* third activated complex of the reaction in which an aqueous HF2⁻ ion breaks the silicon–oxygen bond of the SiO2 model compound Si(OSiH3)(OH)2-OSiH3, 3 further explicit waters, etchant at 1 mol/L, associative path; at this point: Si-O breaks: ωB97M-V/SMD//B3LYP-D4 Wiberg bond index (WBI) for the Si-O bond to the departing group 0.23, IAO net charge q(Si) of the central atom 1.93 e, leaving O atom charge (IAO) -0.88 e
* COS adsorbate on the (101) surface of α-cristobalite SiO2 with a single silanol coverage of 4.9 per nm², coverage 0.61 per nm², intact: r2SCAN+rVV10 sum of the net atomic Bader charges over the adsorbate 0.01 e, E_vac(after adsorption) − E_vac(before adsorption) -0.10 eV
* two-atom system of uncharged Zn and Rh in free space, lowest electronic state found, the interaction energy over the bare nuclei's repulsion: scalar-relativistic r2SCAN (remark: not checked against measurements) ratio of the interatomic potential to the unscreened nuclear Coulomb repulsion at 1.3 Å 0.00230, ratio of the interatomic potential to the unscreened nuclear Coulomb repulsion at 1.4 Å 0.00154, ratio of the interatomic potential to the unscreened nuclear Coulomb repulsion at 1.5 Å 0.00101, ratio of the interatomic potential to the unscreened nuclear Coulomb repulsion at 1.6 Å 0.000635, ratio of the interatomic potential to the unscreened nuclear Coulomb repulsion at 1.8 Å 0.000184, ratio of the interatomic potential to the unscreened nuclear Coulomb repulsion at 2 Å -3.26e-05
* wurtzite GaN (P63mc), Y on Ga's site: HSE06 hybrid DFT sole stable charge state 0.00 e